RhSi$_3$Tb (I4mm, No. 107), p-type transport
functional: HSE06 hybrid DFT
Seebeck coefficient at 600 K (doping 1e+18 per cm³): 3 μV/K
Seebeck coefficient at 600 K (doping 1e+19 per cm³): 3 μV/K
Seebeck coefficient at 600 K (doping 1e+20 per cm³): 3 μV/K
Seebeck coefficient at 600 K (doping 1e+21 per cm³): 2 μV/K

α-germanium monoselenide (Pnma, No. 62), p-type transport
functional: HSE06 + SOC
Seebeck coefficient at 600 K (doping 1e+18 per cm³): 650 μV/K
Seebeck coefficient at 600 K (doping 1e+19 per cm³): 452 μV/K
Seebeck coefficient at 600 K (doping 1e+20 per cm³): 261 μV/K
Seebeck coefficient at 600 K (doping 1e+21 per cm³): 99 μV/K

Bi$_2$O$_{21}$S$_6$ (P-1, No. 2), n-type carriers
functional: HSE06 + SOC
remark: The electrons are so heavy that they may hop rather than move in bands, which the calculation assumes
Seebeck coefficient at 600 K (doping 1e+18 per cm³): -723 μV/K
Seebeck coefficient at 600 K (doping 1e+19 per cm³): -524 μV/K
Seebeck coefficient at 600 K (doping 1e+20 per cm³): -325 μV/K
Seebeck coefficient at 600 K (doping 1e+21 per cm³): -115 μV/K

CaGa$_2$S$_2$Se$_2$ (Cccm, No. 66), p-type transport
functional: HSE06 + SOC
Seebeck coefficient at 600 K (doping 1e+18 per cm³): 622 μV/K
Seebeck coefficient at 600 K (doping 1e+19 per cm³): 425 μV/K
Seebeck coefficient at 600 K (doping 1e+20 per cm³): 233 μV/K
Seebeck coefficient at 600 K (doping 1e+21 per cm³): 81 μV/K